Calculated properties

θ-Al$_2$O$_3$ in C2/m, No. 12, complex of hafnium incorporated on the aluminum sublattice and silicon incorporated on the aluminum sublattice (Hf$_{Al}$–Si$_{Al}$), charge +1, spin 1/2, on the Al site with 4 O at a mean 1.77 Å and the Al site with 6 O at a mean 1.93 Å, about Cs symmetry, nucleus: O with 3 Al at 1.78 to 1.84 Å, 3.14 Å from the atom with the most spin / PBEsol on HSE06 geometries (remark: this charge is never the stable one) / ¹⁷O hyperfine coupling (A$_{xx}$ + A$_{yy}$ + A$_{zz}$)/3: -106 MHz / A$_{dip}$(¹⁷O) (A∥ = A$_{iso}$ + 2A_dip): -8.96 MHz / ¹⁷O quadrupole coupling constant: 3.19 MHz / spin-up minus spin-down electron count in the atom's Voronoi cell: 0.080 electrons
HfO2 in Pca21, Si on Hf's site next to a vacancy of O, charge +1, spin 1/2, on the O site with 4 Hf at a mean 2.18 Å, about C1 symmetry, nucleus: O with 3 Hf at 2.04 to 2.14 Å, 5.08 Å from the atom with the most spin / HSE06 (remark: the electron may be partly the host's own) / ¹⁷O hyperfine coupling (A$_{xx}$ + A$_{yy}$ + A$_{zz}$)/3: -9.51 MHz / A$_{dip}$(¹⁷O) (A∥ = A$_{iso}$ + 2A_dip): -1.70 MHz / ¹⁷O quadrupole coupling constant: 2.04 MHz / electric field gradient asymmetry parameter: 0.30 / spin-up minus spin-down electron count in the atom's Voronoi cell: 0.012 electrons / atomic s spin population ρ$_s$ (PAW sphere): 0.001 electrons
m-ZrO$_2$, complex of nitrogen incorporated on the oxygen sublattice and titanium incorporated on the zirconium sublattice (N$_{O}$–Ti$_{Zr}$), charge +2, spin 1/2, on the O site with 3 Zr at a mean 2.09 Å, about C1 symmetry, nucleus: O with 1 Ti at 1.94 Å and 2 Zr at 2.14 to 2.23 Å, 2.47 Å from the atom with the most spin / HSE06 / ¹⁷O hyperfine coupling (A$_{xx}$ + A$_{yy}$ + A$_{zz}$)/3: -12.1 MHz / A$_{dip}$(¹⁷O) (A∥ = A$_{iso}$ + 2A_dip): -8.80 MHz / ¹⁷O quadrupole coupling constant: -1.85 MHz / electric field gradient asymmetry parameter: 0.36 / spin-up minus spin-down electron count in the atom's Voronoi cell: 0.054 electrons / atomic s spin population ρ$_s$ (PAW sphere): 0.002 electrons